First-principles data

* ZrTaAg [P4/nmm]: PET-OMAD-S (machine-learned potential) lowest optical phonon at the zone centre (negative if imaginary) 78.74 cm⁻¹